{"formula": "Ge2 Pd3", "sg": "P-3m1", "xc": "optB88-vdW", "enthalpy of formation [eV atom⁻¹]": -0.30}
{"formula": "Ca1 Ce2 O6 Zr1", "sg": "R-3", "xc": "MACE-MPA-0 (machine-learned potential)", "enthalpy of formation [eV atom⁻¹]": -3.37}
{"formula": "Cu1 Ga4 In1 Se8", "sg": "P-42m", "xc": "r2SCAN+rVV10", "enthalpy of formation [eV atom⁻¹]": -0.65}
{"formula": "IrAg2In3", "sg": "P2/m", "xc": "r²SCAN", "enthalpy of formation [eV atom⁻¹]": 0.06}
{"formula": "FeB-type LaSi", "experimental value": "formation enthalpy = -130 kJ/mol (298 K)", "xc": "GGA-PBEsol", "enthalpy of formation [eV atom⁻¹]": -0.77}
{"formula": "Br1 Cl2 I3 Y2", "sg": "P1", "xc": "PET-OMat-S+D3(BJ) (machine-learned potential)", "enthalpy of formation [eV atom⁻¹]": -2.10}
{"formula": "Cd1 K2 S3 Si1 Te1", "sg": "Cm", "xc": "GGA-PBEsol", "enthalpy of formation [eV atom⁻¹]": -0.82}
{"formula": "Ag1 In2 Pt1", "sg": "P4/mmm", "xc": "GGA-PBEsol", "enthalpy of formation [eV atom⁻¹]": -0.19}
{"formula": "As1 Ga2 In3 Sb4", "sg": "R3m", "xc": "GGA-PBEsol", "enthalpy of formation [eV atom⁻¹]": -0.10}
{"formula": "S2 Se3 Te2 Zn7", "sg": "R3m", "xc": "PET-OMAD-S (machine-learned potential)", "enthalpy of formation [eV atom⁻¹]": -0.60}
{"formula": "N3 Ta1 V2", "sg": "P6_3mc", "xc": "MACE-MPA-0 (machine-learned potential)", "remark": "doubtful: it relaxed to a cell whose proportions differ from the given one's by over 8%", "enthalpy of formation [eV atom⁻¹]": -0.88}
{"formula": "In1 La1 S2", "sg": "R-3m", "xc": "GGA-PBEsol", "enthalpy of formation [eV atom⁻¹]": -1.42}